Simulation summary

Compound, Space group, Theory, p-type pinning level E_pin − E_VBM [eV], n-type Fermi-level limit below E_C [eV]
orthorhombic Mg2TeO5, "Cmcm, orthorhombic", "the study of doping limits (r2SCAN, against HSE06's band edges)", 1.49, 0.29